Cu5Ag in No. 123, +1.5% [110] uniaxial strain / r2SCAN+SOC / volume 12.5 Å³/atom
Au3Na2CsBr6 in No. 12 / DFT-r2SCAN (remark: doubtful: two programs disagree under PBEsol) / lattice constant c 8.198 Å / β of the conventional cell 106.6 °
SnIrBaO6 in No. 149 / MACE-MPA-0 (machine-learned potential) (remark: not the ground state) / lowest optical phonon at the zone centre (negative if imaginary) 74.81 cm⁻¹
NbSnHf2O8 in No. 35 / DFT-r2SCAN / lowest optical phonon at the zone centre (negative if imaginary) 99.84 cm⁻¹